excess Ni atom in non-crystalline La₂Hf₂O₇, charge state +3, averaged over the lowest-energy site in each cell | r²SCAN (remark: this method missed its lab check; a learned potential made the glass) | distance from Ni to its nearest atom: 1.81 Å